Calculated properties

We ran PET-OMat-S (machine-learned potential) on Cr2AlNbTe6 (R3) and found that its C44 is 38.98 GPa, its Poisson's ratio (Hill) is 0.215, its longitudinal sound velocity v_l (polycrystalline) is 3.341 km/s, its polycrystalline transverse sound velocity is 2.013 km/s and its θ_D^el is 225.2 K.